{"formula": "orthorhombic Hf0.5Zr0.5O2 between W(001) electrodes", "case": "Hf atom (bonded to 6 O at 2.07 to 2.21 Å and 1 W at 3.67 Å; 2.5 Å into the orthorhombic Hf0.5Zr0.5O2 from the electrode's outer plane that the polarization points towards) in a stack", "xc": "r2SCAN ΔSCF", "remark": "atoms' shifts narrowly missed their lab check; one small model of the interface; a final state screened by an electron from the metal, up to 1 eV under the poorly screened one; the oxide's binding energies are probably too high", "shift in Hf 4f core-electron binding energy (CEBE) on going from HfF4 gas (vacuum-level zero) to the solid (Fermi-level zero) [eV]": -8.73}
{"formula": "gallium nitride", "case": "(P_N–H_i) defect complex, charge -1, atom: Ga with 1 H at 1.63 Å, 3 N at 1.99 to 2.00 Å and 1 P at 2.25 Å, 1.6 Å from the defect", "xc": "r2SCAN ΔSCF", "remark": "such values missed their lab check, which had only other elements", "Ga 2p core-level shift relative to the perfect crystal [eV]": -1.07, "initial-state component of the gallium 2p XPS chemical shift, referenced to the defect-free host [eV]": -0.80, "final-state term of the Ga 2p CLS (referenced to the defect-free bulk) [eV]": -0.27}
{"formula": "unsupported 4-cation-layer slab model of the (0001) surface of α-Al2O3 (corundum, R-3c)", "case": "bare slab, Miller indices for a 4.8 × 4.8 × 13.0 Å cell", "xc": "HSE06 on r2SCAN+rVV10 geometries", "remark": "not checked against measurements", "γ_surf (mean of both faces) [J/m2]": 1.7, "energy relative to the bulk α (corundum, R-3c) phase [meV per cation]": 532.0, "absolute vacuum-level difference between the two surfaces [eV]": 0.00}
{"formula": "the aqueous equilibrium [MoO2(C2H4NO2)(OH)(H2O)] + C2H5NO2 ⇌ [MoO2(C2H4NO2)(C2H5NO2)(OH)] + H2O", "case": "ligand, in any protonation state: glycinate", "xc": "ωB97M-V/SMD//B3LYP-D4 with 12 explicit outer waters plus a DLPNO-CCSD(T) correction found without them", "remark": "not checked against measurements, and ωB97M-V/SMD's mean absolute error on binding constants is 1.8 log units", "log10 equilibrium constant (25 °C)": 1.2}
{"formula": "amorphous InGaZnO4 cooled from the melt at 3 K/ps", "case": "Zn atom (bonded to 4 O; 3.74 Å from the defect) at an O vacancy holding two H (charge +2; as one H on metal and a hydroxyl; the missing O was bonded to 3 In and 1 Zn; nearest metals In at 2.1 Å, In at 2.1 Å, In at 2.6 Å, Zn at 2.7 Å and Ga at 3.2 Å)", "xc": "r2SCAN meta-GGA", "remark": "not checked against measurements; a learned potential made the glass; without the cell's charged background, about 0.2 eV higher per unit of positive charge; with the core hole its sign may differ", "initial-state zinc 1s core-electron binding energy minus its mean value in the film without defects [eV]": -0.02, "initial-state Zn 1s core-level binding energy shift relative to the same atom in the defect-free structure [eV]": 0.18}
{"formula": "neutral Tc atom interacting with a second neutral Tc atom in vacuum", "case": "lowest state found, φ defined by V(r) = (Z_1Z_2e²/4πε_0r)φ(r)", "xc": "scalar-relativistic r2SCAN", "remark": "not checked against measurements; r2SCAN's free Tc atom has a configuration that isn't the lowest in CCSD(T)", "screening function at an interatomic distance of 1.6 Å": 0.000116, "screening function at an interatomic distance of 1.8 Å": -0.000171, "screening function at an interatomic distance of 2 Å": -0.000219}
{"formula": "the reaction CH2CHCH* → CHCHCH* + H* on Al/Co-terminated CoAl(110)", "xc": "harmonic transition-state theory on r2SCAN+rVV10//rev-vdW-DF2", "remark": "the same calculation in rev-vdW-DF2 missed its lab check on barriers; the slab's lower magnetic state isn't used", "log10 of the forward rate coefficient in s⁻¹ at 200 °C": 10.5, "log10 of the forward rate coefficient in s⁻¹ at 300 °C": 10.9, "log10 of the forward rate coefficient in s⁻¹ at 400 °C": 11.2, "log10 of the reverse reaction rate per site in s⁻¹ at unit coverages and 300 °C": 6.9}
{"formula": "reaction Ru(CO)2(g) + e⁻ → Ru(CO)(g) + CO⁺(g) + 2e⁻", "xc": "r2SCAN-D4//ωB97X-D3(BJ)", "remark": "not checked against measurements", "thermodynamic energy threshold E_thr at 0 K [eV]": 15.90}
{"formula": "β-Si3N4(0001) with 6.0 F and 6.0 NH per nm²", "case": "recoil ejection of SiF from the surface, SiF launched as a whole with 21.86 eV along the outward normal, its Si having 3 bonds to surface N and lying 1.28 Å below the outermost atom, 1.50 nm² surface cell, T = 0 K, single trajectory", "xc": "r2SCAN molecular dynamics", "max. displacement in the slab as the SiF(NH) group gets clear [Å]": 0.65}
{"formula": "Ir", "sg": "Fm-3m", "case": "free-standing 1.11 nm thick (111) film, 5 atomic layers, with 7.8 N atoms/nm² adsorbed in an ordered layer on the top face, 300 K, current along [1-21]", "xc": "RPBE on rescaled r2SCAN geometries", "remark": "not checked against measurements", "ballistic conductance per unit width for a Fermi level shift of -0.2 eV [G₀/nm]": 19.8, "ballistic conductance per unit width for a Fermi level shift of -0.1 eV [G₀/nm]": 21.1, "ballistic conductance per unit width for a Fermi level shift of +0.1 eV [G₀/nm]": 19.6, "ballistic conductance per unit width for a Fermi level shift of +0.2 eV [G₀/nm]": 20.1}
{"formula": "the reaction SiIN(C(CH3)(NCH3))(CH3)* → Me-amd* + SiI* on Si-terminated IrSi(011) (axes b < a < c)", "case": "Me-amd: N,N'-dimethylacetamidinate", "xc": "harmonic transition-state theory on rev-vdW-DF2", "remark": "this method missed its lab check on barriers; an adsorbate has partly split", "log10 of the reverse reaction rate per site in s⁻¹ at unit coverages and 300 °C": 10.3}
{"formula": "pair of bare Cu(111) and, as its reference, amorphous SiO2 with 4.1 OH/nm²", "case": "initial uptake of (cyclopentadienyl)tris(dimethylamido)hafnium after the inhibitor 1-hexyne (100 Pa; a full layer wherever it stays), partial pressure of the precursor: 10 Pa", "xc": "transition-state theory on optB88-vdW//r2SCAN+rVV10 (no better than guessing on published processes)", "remark": "r2SCAN+rVV10 missed its lab check on sticking probabilities; first steps on ideal surfaces, not a film's selectivity; one patch of a glass that a learned potential made; the slab has a lower form; this approach missed its lab check on selectivity; uptake on Cu(111) is rough", "log10 of the relative uptake rate on Cu(111) versus SiO2 at 150 °C": -0.1, "log10 of the relative uptake rate on Cu(111) versus SiO2 at 250 °C": -43.2, "log10 of the relative uptake rate on Cu(111) versus SiO2 at 350 °C": -37.7}
{"formula": "third transition state in the aqueous cleavage of the Si-O bond of Si(OH)3-OH by HF", "case": "2 further explicit waters, etchant at 1 mol/L, associative path; at this point: Si-O breaks", "xc": "ωB97M-V/SMD//B3LYP-D4", "Wiberg bond index (WBI) for the Si-O bond to the departing group": 0.22, "q_IAO(central Si) [e]": 1.96, "IAO charge q(O) of the leaving atom [e]": -0.75}
{"formula": "polar orthorhombic (Pca21) Hf0.5Zr0.5O2 with Ce on 6.25% of the cation sites", "case": "(001) film at +2% biaxial strain, one quasi-random Hf15Zr15Ce2O64 cell, uniform polarization reversal with the polar and spacer layers swapping roles", "xc": "r2SCAN+rVV10", "remark": "this method missed its lab check; the path passes a structure below both polar states; real films switch at far lower fields", "forward intrinsic coercive field (maximum-slope estimate from the switching path) [MV/cm]": 20.1, "ideal coercive field from the steepest point of the switching energy profile, backward [MV/cm]": 21.7}
{"formula": "S substituting for Ru at the Σ5 (210)[001] symmetric tilt grain boundary in CsCl-type RuAl", "case": "one solute atom per 1.19 nm²", "xc": "r2SCAN meta-GGA", "remark": "not checked against measurements", "lowest segregation energy, referenced to a substitutional site in bulk RuAl (negative values favour segregation) [eV]": -2.09}
{"formula": "diamond cubic Si", "sg": "Fd-3m", "case": "Sb on Si's site next to interstitial N, net spin 0 μB at charge +2 and 1 μB at charge +1", "xc": "HSE06 hybrid DFT", "remark": "such values missed their lab check", "reorganization energy in charge state +2, from the optimized geometry of charge state +1 [eV]": 0.16, "S_HR in charge state +2, from the geometry of charge state +1": 8.1, "1D effective phonon energy ħΩ, charge +2, +2/+1 CCD [meV]": 20, "reorganization energy in charge state +1, from the optimized geometry of charge state +2 [eV]": 0.12, "S_HR in charge state +1, from the geometry of charge state +2": 5.0, "1D effective phonon energy ħΩ, charge +1, +2/+1 CCD [meV]": 23}